DFT results

According to r²SCAN+rVV10, HfCp(NMe2)3 adsorbed on TiN(111), with a full layer of O in the places of the next N (coverage 0.68 per nm², intact) (remark: an idealized termination; a bond of the surface opens) has a shortest bond length between an N atom of the adsorbate and an Ti atom of the surface of 2.04 Å, a largest change in Hf-N bond length on adsorption of 0.243 Å, a largest change in Hf-C bond length on adsorption of -0.092 Å and a largest change in C-N bond length on adsorption of 0.046 Å.